First-principles data

Calculations on the Ge_{Al}–Ca_{Al} pair in wurtzite aluminum nitride (charge -1, spin 1/2, about C1 symmetry, nucleus: N with 3 Al at 1.86 to 1.87 Å and 1 Ge at 1.97 Å, 1.97 Å from the atom with the most spin) with HSE06 (remark: this charge is never the stable one) yield a principal ¹⁴N hyperfine value (smallest in size) of 62.7 MHz, a principal ¹⁴N hyperfine value (middle in size) of 62.9 MHz, a principal ¹⁴N hyperfine value (largest in size) of 84.0 MHz and a core-polarization part of the isotropic ¹⁴N hyperfine coupling of -6.00 MHz.